[PBE0-D3(BJ)] gas-phase reaction GaH2(NHMe) → GaH2 + NHMe: Ga-N distance to the leaving ligand in the reactant = 1.805 Å, total Wiberg-Mayer bond order to the leaving ligand = 1.11, relaxed force constant of the bond that breaks = 383 N/m, Bader charge on the leaving ligand in the reactant = -0.53 e, electronic dissociation energy to unrelaxed fragments = 372 kJ/mol
[PBE0-D3(BJ)] gas-phase reaction GaMe2(NHtBu) → GaMe2 + NHtBu: Ga-N distance to the leaving ligand in the reactant = 1.821 Å, total Wiberg-Mayer bond order to the leaving ligand = 1.05, relaxed force constant of the bond that breaks = 348 N/m, Bader charge on the leaving ligand in the reactant = -0.56 e, electronic dissociation energy to unrelaxed fragments = 366 kJ/mol